{"compound": "benitoite-type KMgP3O9", "method": "r²SCAN", "energy of formation [eV per atom]": -2.6}
{"compound": "trigonal BaMg5Bi4", "space_group": "#164", "method": "r2SCAN+rVV10", "rms displacement along one axis at 298 K (Ba) [Å]": 0.113, "rms displacement along one axis at 298 K (Mg) [Å]": 0.137, "rms displacement along one axis at 298 K (Bi) [Å]": 0.116}